DFT results

4H-SiC in #186, nearest-neighbor Si_C–Si_C pair, lowest-energy configuration for each charge state by HSE (remark: its two charges lie on unlike sites or axes; not checked against measurements) → (+/0) thermodynamic transition level above the valence band edge 1.19 eV, pressure coefficient of the energy separation from the VBM up to the (+1/0) level 12 meV/GPa, pressure coefficient of EC − ε(+1/0) -10 meV/GPa
ZnMgSe2 in #115, Pt_Zn, ordered alloy by r2SCAN+rVV10 with HSE06 band edges (remark: spin-orbit coupling matters here, and is left out; less sure for a partly filled d or f shell; a charge may not be stable; the host's gap may be too narrow) → (2+/+) thermodynamic transition level above the valence band edge 0.03 eV, (2+/+) thermodynamic transition level below the conduction band edge 2.91 eV
zinc-blende GaP in #216, Ga_P, lowest-energy configuration for each charge state by HSE (remark: the spin is unsure; not checked against measurements) → (0/-) thermodynamic transition level above the valence band edge 0.84 eV, pressure coefficient of the energy separation from the VBM up to the (0/-1) level -3 meV/GPa, pressure coefficient of EC − ε(0/-1) -17 meV/GPa
Mn on Mo's site beside an adatom of H in free-standing monolayer 2H-MoTe2 by HSE (remark: the defect holds the carrier little better than the perfect sheet does; the same atoms are lower as another defect; such values missed their lab check) → (-/2-) thermodynamic transition level above the valence band edge 1.82 eV, (-/2-) thermodynamic transition level below the conduction band edge -0.25 eV, (-1/-2) charge transition level relative to the vacuum level -3.40 eV
c-Si, nearest-neighbor Sb_Si–Te_Si pair, total magnetization (μB): 0 for q = +1, 1 for q = 0 by r²SCAN (remark: it has rearranged away from the named sites; depends on the cell's size; this method missed its lab check) → (+/0) thermodynamic transition level above the valence band edge 0.71 eV, (+/0) thermodynamic transition level below the conduction band edge 0.07 eV
cubic Y2O3 in Ia-3, interstitial O, net spin 1 μB at charge +1 and 0 μB at charge 0 by r²SCAN (remark: this method missed its lab check) → (+/0) thermodynamic transition level above the valence band edge 0.09 eV, (+/0) thermodynamic transition level below the conduction band edge 4.59 eV
corundum (Al2O3), nearest-neighbor Mg_Al–Mg_Al pair, lowest-energy configuration for each charge state by HSE (remark: the spin is unsure; not checked against measurements) → (+/0) thermodynamic transition level above the valence band edge 0.19 eV, pressure coefficient of the energy separation from the VBM up to the (+1/0) level -9 meV/GPa, pressure coefficient of EC − ε(+1/0) 60 meV/GPa
rock-salt PbSe, H_Se by r2SCAN+rVV10 with HSE06 band edges + a hydrogenic model with r2SCAN's band mass (remark: spin-orbit coupling matters here, and is left out; this method missed its lab check) → (+/0) thermodynamic transition level above the valence band edge 0.72 eV, (+/0) thermodynamic transition level below the conduction band edge 0.00 eV